Crystal  System  Functional  Remark  Result
MFM capacitor at V = 0 (film: Pca21 Hf0.5Zr0.5O2 (001), both electrodes: Rh (110))  tFE = 8 cation layers, ordered alloy, Rh (FCC) strained to match the FE, single domain, abrupt metal/FE interfaces, P = 0 for cubic fluorite  TASK on r2SCAN+rVV10 geometries  not checked against measurements  E⊥ in the film (normal to the film plane, negative if opposing P) 2.5 MV/cm
orthorhombic (Pca2_1) Hf0.5Zr0.5O2(001) ferroelectric capacitor with Ta-terminated TaN(111) electrodes at zero bias  8 cation planes thick, ordered alloy, rock-salt TaN strained to fit the film, abrupt single-domain model, polarization counted from cubic fluorite, with 1 O added for each outermost cation at its top interface, polarized away from the top interface  PBEsol on r2SCAN+rVV10 geometries  not checked against measurements  E⊥ in the film (normal to the film plane, negative if opposing P) 4.8 MV/cm
orthorhombic (Pca2_1) Hf0.5Zr0.5O2(001) ferroelectric capacitor with Ti-terminated TiN(111) electrodes at zero bias  8 cation planes thick, ordered alloy, rock-salt TiN strained to fit the film, abrupt single-domain model, polarization counted from cubic fluorite, with Zr in place of all the outermost cations at its top interface, polarized toward the top interface  LDA on r2SCAN+rVV10 geometries  not checked against measurements; a band edge may be pinned at the Fermi level  E⊥ in the film (normal to the film plane, negative if opposing P) -2.1 MV/cm
MFM capacitor at V = 0 (film: Pca21 ZrO2 (001), both electrodes: Nb (110))  8-cation-layer film, bcc-Nb strained to the film lattice, abrupt monodomain model, polarization referenced to the cubic fluorite phase  PBEsol on r2SCAN+rVV10 geometries  not checked against measurements  E⊥ in the film (normal to the film plane, negative if opposing P) -0.9 MV/cm
short-circuited TiN(111)/Al0.67Sc0.33N(0001)/TiN(111) capacitor with a wurtzite film and Ti-terminated electrodes  8 cation planes thick, ordered alloy with zigzag chains of the rarer cation, rock-salt TiN strained to fit the film, abrupt single-domain model, with Hf in place of all the outermost cations at its top interface, polarized away from the top interface  PBEsol on r2SCAN+rVV10 geometries  not checked against measurements; the electrode is strained by up to 5.6%  E⊥ in the film (normal to the film plane, negative if opposing P) 5.5 MV/cm
wurtzite Zn0.67Mg0.33O(0001) capacitor with Hf(0001) electrodes under short-circuit boundary conditions  single-domain film of 8 cation layers, zigzag-chain ordering of the minority cation, hcp Hf coherently strained to the film  RPBE on r2SCAN+rVV10 geometries  not checked against measurements; an interface reacted; a band edge is near the Fermi level in r2SCAN+rVV10, so carriers may spill into the film  E⊥ in the film (normal to the film plane, negative if opposing P) 0.9 MV/cm
a shorted capacitor of wurtzite Ga0.67Sc0.33N (0001) between Al-ended IrAl(001) electrodes  8 cation planes thick, ordered alloy with zigzag chains of the rarer cation, CsCl-type IrAl strained to fit the film, abrupt single-domain model  PBEsol on r2SCAN+rVV10 geometries  not checked against measurements  E⊥ in the film (normal to the film plane, negative if opposing P) 6.2 MV/cm
MFM capacitor at V = 0 (film: Pca21 HfO2 (111), both electrodes: Ru (0001))  6 cation planes thick, hcp Ru strained to fit the film, abrupt single-domain model, polarization counted from cubic fluorite, with 1/2 N added for each outermost cation at its top interface, polarized toward the top interface  RPBE on r2SCAN+rVV10 geometries  not checked against measurements  E⊥ in the film (normal to the film plane, negative if opposing P) 2.2 MV/cm
MFM capacitor at V = 0 (film: Pca21 HfO2 (001), both electrodes: Mo (110))  8 cation planes thick, bcc Mo strained to fit the film, abrupt single-domain model, polarization counted from cubic fluorite, with 1 O removed for each outermost cation at its top interface, polarized away from the top interface  TASK on r2SCAN+rVV10 geometries  not checked against measurements  E⊥ in the film (normal to the film plane, negative if opposing P) 4.5 MV/cm
MFM capacitor at V = 0 (film: Pca21 HfO2 (001), both electrodes: W (110))  8 cation planes thick, bcc W strained to fit the film, abrupt single-domain model, polarization counted from cubic fluorite, with 1/2 O added and 1/2 H added for each outermost cation at its top interface, polarized away from the top interface  RPBE on r2SCAN+rVV10 geometries  not checked against measurements  E⊥ in the film (normal to the film plane, negative if opposing P) 1.8 MV/cm
orthorhombic (Pca2_1) Hf0.5Zr0.5O2(001) ferroelectric capacitor with O-terminated RuO2(100) electrodes at zero bias  8 cation planes thick, ordered alloy, rutile RuO2 strained to fit the film, abrupt single-domain model, polarization counted from cubic fluorite, with 1 O added for each outermost cation at its top interface, polarized away from the top interface  r2SCAN+rVV10  not checked against measurements; sensitive to spin  E⊥ in the film (normal to the film plane, negative if opposing P) -10.4 MV/cm
MFM capacitor of tetragonal (P4mm) PbTiO3 (001) with its Ru-terminated RuAl(001) top and bottom electrodes shorted  thickness 16 cation planes, TiO2 at the lower interface and PbO at the upper, CsCl-type RuAl electrodes at the film's in-plane lattice constant, abrupt interfaces, one domain, P↓ pointing away from the top interface  PBEsol on r2SCAN+rVV10 geometries  not checked against measurements; the electrode is strained by up to 8.0%; carriers spilled into the film in r2SCAN+rVV10, so barriers and fields reflect a pinned band edge, not the interface  E⊥ in the film (normal to the film plane, negative if opposing P) -1.7 MV/cm
polar Pca2_1 HfO2(001) slab between two IrAl(110) electrodes held at the same potential  film: 8 cation layers, single domain, electrodes: CsCl-type IrAl strained to film, interfaces: abrupt, polarization reference: cubic fluorite  RPBE on r2SCAN+rVV10 geometries  not checked against measurements; sensitive to the k-mesh  E⊥ in the film (normal to the film plane, negative if opposing P) 1.6 MV/cm
a shorted capacitor of polar (Pca21) Hf0.5Zr0.5O2 (001) between Mo(110) electrodes  8 cation planes thick, ordered alloy, at +2% biaxial strain, bcc Mo strained to fit the film, abrupt single-domain model, polarization counted from cubic fluorite  TASK on r2SCAN+rVV10 geometries  not checked against measurements  E⊥ in the film (normal to the film plane, negative if opposing P) 0.8 MV/cm
tetragonal-phase (P4mm) BaTiO3(001) with LaO-terminated LaNiO3(001) top and bottom contacts shorted together  abrupt interfaces, cubic-phase perovskite LaNiO3 strained to match a single-domain, TiO2-terminated film of 17 cation planes  PBEsol in Quantum ESPRESSO on r2SCAN+rVV10 geometries  not checked against measurements; carriers spilled into the film in r2SCAN+rVV10, so barriers and fields reflect a pinned band edge, not the interface  E⊥ in the film (normal to the film plane, negative if opposing P) -2.7 MV/cm
a shorted capacitor of wurtzite Al0.86Sc0.14N (0001) between Ir(111) electrodes  8 cation planes thick, ordered alloy with zigzag chains of the rarer cation, fcc Ir strained to fit the film, abrupt single-domain model  RPBE on r2SCAN+rVV10 geometries  not checked against measurements  E⊥ in the film (normal to the film plane, negative if opposing P) 1.7 MV/cm
a shorted capacitor of polar (Pca21) ZrO2 (001) between Ir(111) electrodes  8 cation planes thick, fcc Ir strained to fit the film, abrupt single-domain model, polarization counted from cubic fluorite  PBEsol on r2SCAN+rVV10 geometries  not checked against measurements; the electrode is strained by up to 6.2%  E⊥ in the film (normal to the film plane, negative if opposing P) 0.0 MV/cm
a shorted capacitor of wurtzite Ga0.67Sc0.33N (0001) between W-ended WN(0001) electrodes  8 cation planes thick, ordered alloy with zigzag chains of the rarer cation, NiAs-type WN strained to fit the film, single domain  RPBE on r2SCAN+rVV10 geometries  not checked against measurements; an interface reacted  E⊥ in the film (normal to the film plane, negative if opposing P) 0.0 MV/cm
FE Hf0.5Zr0.5O2(001) (Pca2_1) between Si-terminated WSi2(001) plates with no voltage across them  8 cation planes thick, ordered alloy, tetragonal WSi2 strained to fit the film, abrupt single-domain model, polarization counted from cubic fluorite  LDA on r2SCAN+rVV10 geometries  not checked against measurements  E⊥ in the film (normal to the film plane, negative if opposing P) 4.8 MV/cm
short-circuited Pt(111)/wurtzite Al0.67Sc0.33N(0001)/Pt(111) capacitor  8-cation-plane film, zigzag-chain ordered alloy, fcc Pt electrodes strained in-plane to match the film, sharp interfaces, single domain, Ru monolayer in place of the interfacial Pt plane of the top electrode, P directed away from the top interface  RPBE on r2SCAN+rVV10 geometries  not checked against measurements; an electrode reconstructed  E⊥ in the film (normal to the film plane, negative if opposing P) 3.3 MV/cm
MFM capacitor at 0 V (ferroelectric: tetragonal P4mm KNbO3 (001), both electrodes: Ir (001))  film 16 cation planes thick, bottom/top terminal layers NbO2/KO, fcc Ir electrodes adopting the film's in-plane lattice parameter, abrupt, single-domain, polarization directed toward the upper interface  r2SCAN+rVV10  not checked against measurements; sensitive to the k-mesh; a band edge is near the Fermi level in r2SCAN+rVV10, so carriers may spill into the film  E⊥ in the film (normal to the film plane, negative if opposing P) -0.8 MV/cm
short-circuited Ir(111)/Hf0.5Zr0.5O2(111)/Ir(111) capacitor with the film in the ferroelectric Pca2_1 phase  6 cation planes thick, ordered alloy, fcc Ir strained to fit the film, abrupt single-domain model, polarization counted from cubic fluorite, with 1 O added for each outermost cation at its top interface, polarized away from the top interface  RPBE on r2SCAN+rVV10 geometries  not checked against measurements  E⊥ in the film (normal to the film plane, negative if opposing P) -5.5 MV/cm
a shorted capacitor of monoclinic (P21/c) ZrO2 (001) between Rh(110) electrodes  8 cation planes thick, clamped to the polar phase's lattice, twofold axis a along the polar phase's long axis, fcc Rh strained to fit the film, abrupt single-domain model  LDA on r2SCAN+rVV10 geometries  not checked against measurements  OOP electric field magnitude in the film 0.0 MV/cm
a shorted capacitor of polar (Pca21) Hf0.5Zr0.5O2 (001) between W(110) electrodes  8 cation planes thick, ordered alloy, bcc W strained to fit the film, abrupt single-domain model, polarization counted from cubic fluorite, with Ta in place of all the outermost cations and 1/2 O added for each outermost cation at its top interface, polarized toward the top interface  r2SCAN+rVV10  not checked against measurements  E⊥ in the film (normal to the film plane, negative if opposing P) -1.1 MV/cm